V_O–F complex near the a-Al2O3/bixbyite In2O3(001) interface, in the amorphous Al2O3, 5.2 Å away from interface 1 by DFT-HSE06 (remark: one site in one model; shallow levels aren't counted; includes a wider rearrangement of the stack) → energetically favored defect charge across the full bandgap of bixbyite In2O3 1 e